First-principles data

## HfZrGe2 in Pmn21, (120) surface
PET-MAD results
non-dissociative H2 adsorption energy for structures optimised and evaluated with a machine-learning interatomic potential: -0.42 eV

## tetragonal YPd2Ge2 in I4/mmm, tetragonal, (103) facet
PET-MAD results
non-dissociative H2 adsorption energy for structures optimised and evaluated with a machine-learning interatomic potential: -0.17 eV